Computed values

TM predicts that tetragonal TiRh₂Si in I4/mmm (remark: doubtful: it includes the strain energy of another functional's geometry) has an energy of formation of -0.96 eV per atom.

DFT (PBEsol) gives Sc4TeS in Imma an energy of formation of -0.92 eV per atom.

r2SCAN meta-GGA gives rhombohedral Ga₂Al₂N₃P in R3m a lattice constant a of 3.281 Å and a lattice constant c of 33.04 Å.

r2SCAN meta-GGA gives orthorhombic YbCoNiSi₂ in F222 (remark: doubtful) a volume of 14.7 Å³ per atom.

r2SCAN+rVV10 predicts that the (100) surface of SrPdAgSi2 in I-4m2 (4.3 Å film) (remark: doubtful: it includes the strain energy of another functional's geometry) has a surface energy of 1.13 J/m².

DFT-LDA predicts that the (110) face of orthorhombic cesium peroxide in Cmce (slab thickness = 15.9 Å) (remark: doubtful: it includes the strain energy of another functional's geometry) has a surface energy of 0.30 J/m².

TASK predicts that a freestanding sheet of orthorhombic germanium monoxide in Pmn2₁ (2 layers thick) has an electron affinity of 2.71 eV.

r2SCAN meta-GGA predicts that a neutral vacant Se site (VSe) (site 1 of 2) in monoclinic yttrium(III) selenide in C2/m (calculated in a cell of 30 atoms) (remark: doubtful: the moment doesn't fit the electron count, so bands are partly filled on this k-mesh) has a net spin moment of the cell of 1.015 μB and a largest spin moment on one atom of 0.073 μB.